Computed values

1. monoclinic zirconium selenide (ZrSe₃) (P2₁/m), (001) plane strained biaxially by +3%: rVV10 wavenumber of the lowest-lying optical phonon at the Brillouin zone centre (negative if imaginary) 44.14 1/cm
2. rock-salt AsIn, -4.5% [110] uniaxial strain, lateral dimensions fixed: HISS computed band gap 0.00 eV; vs observed: unstrained AsIn (cubic, F-43m): band gap = 0.36 eV (300 K)
3. trigonal Al₂AsIn₄P₅ (P3m1): PBEsol hole conductivity effective mass (directional harmonic mean) 0.192 m0, Hill shear modulus 34.50 GPa, E_VRH 88.98 GPa, C11 123.2 GPa, C12 47.29 GPa
4. Ba2ZnWS6 (Fm-3m): PBEsol electronic DOS in a window of about ±0.2 eV centered on the Fermi energy 0.229 states/eV per atom
5. rhombohedral cesium potassium gold antimonide (Cs₃K₂AuSb₂) (R3̄m), (0001) plane strained biaxially by +1.2%: r2SCAN (remark: without LO-TO splitting) highest Γ-point phonon frequency 161 1/cm
6. monoclinic Cl₅FRaSn (Cm): PBEsol formation enthalpy -1.85 eV atom⁻¹
7. triclinic AgCu₃Ge₂Se₂Te₄ (P1): PBEsol cell volume per atom 25.4 Å³ per atom
8. Hf2Sn3S10 (P-3m1), +3.6% shear strain between [11-20] and [0001]: DD-r2SCANH+SOC computed direct band gap 2.771 eV
9. triclinic AsMg₂P₇ (P1): r2SCAN wavenumber of the lowest-lying optical phonon at the Brillouin zone centre (negative if imaginary) 115.3 1/cm
10. tetragonal zinc antimonide (ZnSb₂) (I4₁22), lattice parameters set to CdSb₂ values: r2SCAN (remark: without LO-TO splitting) highest Γ-point phonon frequency 168 1/cm
11. CSe2 (Cmce), at 6 GPa: PBEsol+D3(BJ) wavenumber of the lowest-lying optical phonon at the Brillouin zone centre (negative if imaginary) 69.24 1/cm
12. rhombohedral Sr-Pd-Zn-Ga compound SrPdZnGa (R3m): HSE06 electronic DOS in a window of about ±0.2 eV centered on the Fermi energy 0.414 states/eV per atom, average Fermi velocity 5.912 10⁵ m/s
13. rhombohedral cadmium aluminum telluride (Cd₃Al₂Te₆) (R3): mTASK computed band gap 2.87 eV
14. tetragonal rhodium boride (RhB) (I4₁md): r2SCAN electronic DOS in a window of about ±0.2 eV centered on the Fermi energy 0.325 states/eV per atom, average Fermi velocity 3.353 10⁵ m/s, ħω_p (directional average) 3.610 eV, bare in-plane plasma frequency ωp,ab 3.324 eV, unscreened plasma frequency along c 4.122 eV, orientationally averaged ρλ figure of merit 18.63 10⁻¹⁶ Ω m²
15. orthorhombic scandium nickel silicide (Sc₂Ni₂Si) (Immm), (001) plane strained biaxially by -2.25%: LDA electronic DOS in a window of about ±0.2 eV centered on the Fermi energy 0.829 states/eV per atom, E_strained − E_unstrained 13.27 meV atom⁻¹, mean biaxial stress (tension positive) -6.593 GPa
16. orthorhombic strontium zinc oxide (Sr₂ZnO₃) (Immm): rigid-ion Morse (force field) cell volume per atom 14.4 Å³ per atom